DFT results

CsKP (P-3m1, no. 164) was studied in r2SCAN+rVV10, where its phosphorus site moment equals 0.06 μB.
Within r2SCAN, MnFe6Al3 (P21/m, no. 11) is found to have a manganese site moment of 3.26 μB.
Within r2SCAN+U, AgMnP2O7 (P21/c, no. 14) is found to have a manganese site moment of 3.39 μB.
Sr3CuFe2O9 (P-3m1, no. 164) was studied in r2SCAN+U, where its copper site moment equals -0.82 μB and its iron site moment equals 3.15 μB.
Within r2SCAN, Zr2Rh3Pd3 (Pmmm, no. 47) is found to have a zirconium site moment of -0.04 μB.
Within r2SCAN+rVV10, Li3Pu2Br8 (P-1, no. 2) is found to have a plutonium site moment of 5.17 μB.
Ti5NiZn4 (P4/mmm, no. 123) was studied in r2SCAN, where its nickel site moment equals 0.53 μB.
Within r2SCAN, CrMnBeAl (F-43m, no. 216) is found to have a chromium site moment of 2.56 μB, a manganese site moment of -2.76 μB, a beryllium site moment of 0.07 μB and an aluminum site moment of -0.05 μB.
Within r2SCAN+U, La3Cr4AmO12 (Pm, no. 6) is found to have an americium site moment of 5.47 μB.
Within r2SCAN+rVV10, Hg3PuTe2F6 (C2/m, no. 12) is found to have a plutonium site moment of 3.53 μB.
Ba2Sr6PtIn (Fm-3m, no. 225) was studied in r2SCAN, where its barium site moment equals -0.11 μB, its platinum site moment equals -0.05 μB and its indium site moment equals 0.33 μB.
Within r2SCAN, Hf2Zn3Al (P63/mmc, no. 194) is found to have a hafnium site moment of 0.47 μB.
Within r2SCAN+rVV10, Cs3Nb2OCl10 (I4/mmm, no. 139) is found to have a niobium site moment of 0.22 μB and an oxygen site moment of -0.07 μB.
Within r2SCAN+U+rVV10, CsPb2MnBr8 (P-1, no. 2) is found to have a manganese site moment of 4.15 μB.
Within r2SCAN, Ba2EuIrO6 (C2/m, no. 12) is found to have a europium site moment of 6.05 μB and an iridium site moment of -0.92 μB.
TlNpBr4 (C2/c, no. 15) was studied in r2SCAN+rVV10, where its neptunium site moment equals 3.75 μB.
Mn2C (Pnnm, no. 58) was studied in r2SCAN, where its manganese site moment equals 2.55 μB and its carbon site moment equals -0.27 μB.
Cu2MnSe4 (Imma) was studied in r2SCAN, where its manganese site moment equals 3.30 μB.
Sc2In3UTe6 (C2/m, no. 12) was studied in r2SCAN+rVV10, where its scandium site moment equals 0.04 μB and its uranium site moment equals 2.70 μB.
Within r2SCAN+rVV10, La4GeBiN (Cmcm, no. 63) is found to have a germanium site moment of -0.04 μB.
Rb3Sr2RhO6 (C2/m) was studied in r2SCAN, where its rhodium site moment equals 0.97 μB.
Within r2SCAN+U, RbNa2MoF6 (Pnnm) is found to have a molybdenum site moment of 1.71 μB.
Within r2SCAN, YZrSi (P4/nmm) is found to have an yttrium site moment of 0.05 μB and a zirconium site moment of -0.08 μB.
Rb3Sc3PaTe8 (R-3m, no. 166) was studied in r2SCAN+rVV10, where its protactinium site moment equals 1.05 μB.